Simulation summary

Calculations on orthorhombic GaAlZn₄Sr₂Ge₂ [Amm2, No. 38] with PET-OMat-S (machine-learned potential) yield a ΔH_f of -0.37 eV per atom.